{"compound": "Ti6Co5Cu", "space_group": "Immm", "method": "DFT-r2SCAN", "density of states within about 0.4 eV of the Fermi level [states/eV per atom]": 0.694, "spin polarisation near the Fermi level [%]": 43.37, "largest spin moment on one atom [μB]": 1.436}
{"compound": "Ag2CuAl9", "space_group": "P-3", "system": "Ag_i^{0} center, supercell of 36 atoms", "method": "DFT-HSE06", "density of states within about 0.4 eV of the Fermi level [states/eV per atom]": 0.288}
{"compound": "In2S", "space_group": "R-3m", "system": "Va_In^{0} center (3-fold site), supercell of 24 atoms", "method": "DFT-r2SCAN", "density of states within about 0.4 eV of the Fermi level [states/eV per atom]": 0.300}
{"compound": "Ta4AlC3 MAX phase", "system": "P_C center (site 2 of 2), dopant: P, 16.7%", "method": "MS-PBEl", "density of states within about 0.4 eV of the Fermi level [states/eV per atom]": 0.321}
{"compound": "LaPtBi", "space_group": "P6_3mc", "system": "Va_La^{0} center, supercell of 54 atoms", "method": "BLYP", "density of states within about 0.4 eV of the Fermi level [states/eV per atom]": 0.296}
{"compound": "CrRhNi6", "space_group": "P-6m2", "system": "Pd_Ni center (site 1 of 2), 1 out of 18", "method": "DFT-PBEsol", "density of states within about 0.4 eV of the Fermi level [states/eV per atom]": 1.696, "spin polarisation near the Fermi level [%]": 14.37, "net spin moment of the cell [μB]": 9.186, "largest spin moment on one atom [μB]": 1.905}
{"compound": "Ru2RhCo5", "space_group": "P3m1", "system": "Fe_Ru center (site 1 of 2), dopant: Fe, 25%", "method": "HISS", "remark": "doubtful: the cell isn't fully relaxed", "density of states within about 0.4 eV of the Fermi level [states/eV per atom]": 0.352, "spin polarisation near the Fermi level [%]": -22.23, "net spin moment of the cell [μB]": 29.3, "largest spin moment on one atom [μB]": 3.357}
{"compound": "VF3", "space_group": "Pm-3m", "method": "DFT-r2SCAN", "density of states within about 0.4 eV of the Fermi level [states/eV per atom]": 0.608, "spin polarisation near the Fermi level [%]": 100, "largest spin moment on one atom [μB]": 1.660}
{"compound": "Ti2Nb3CN4", "space_group": "P-6m2", "system": "C_i^{0} center, supercell of 40 atoms", "method": "rev-vdW-DF2", "density of states within about 0.4 eV of the Fermi level [states/eV per atom]": 0.416}
{"compound": "Ni9Al2Si", "space_group": "P4/mmm", "method": "DFT-PBEsol", "density of states within about 0.4 eV of the Fermi level [states/eV per atom]": 0.990}
{"compound": "Ti", "space_group": "P6/mmm", "system": "Li_Ti center (14-fold site), dopant: Li, 11.1%", "method": "r2SCAN-L", "density of states within about 0.4 eV of the Fermi level [states/eV per atom]": 1.161}
{"compound": "half-Heusler MgNiSb", "system": "Ag_Mg center, 1 out of 8", "method": "rSCAN", "density of states within about 0.4 eV of the Fermi level [states/eV per atom]": 0.475}